First-principles data

Task: estimate the transition-state theory on r2SCAN+rVV10 (no better than guessing on published processes) result for the initial uptake of bis(ethylbenzene)molybdenum after the inhibitor (dimethylamino)trimethylsilane (100 Pa; a full layer wherever it stays) on bare Mo(110) versus amorphous SiO2 with 4.1 OH per nm² (precursor at 10 Pa) (remark: this method missed its lab check on sticking probabilities; first steps on ideal surfaces, not a film's selectivity; one patch of a glass that a learned potential made; the limits are for a further step that takes 1 s or no time; the slab has a lower form; this approach missed its lab check on selectivity; uptake on Mo(110) is rough; uptake on SiO2 is rough).
Answer: lower bound on log10 of the ratio of uptake rates, Mo(110) to SiO2, at 150 °C 31.8, lower bound on log10 of the ratio of uptake rates, Mo(110) to SiO2, at 250 °C 25.6, upper limit of log10(R_Mo(110)/R_SiO2) for uptake at 150 °C 40.4 and upper limit of log10(R_Mo(110)/R_SiO2) for uptake at 250 °C 35.3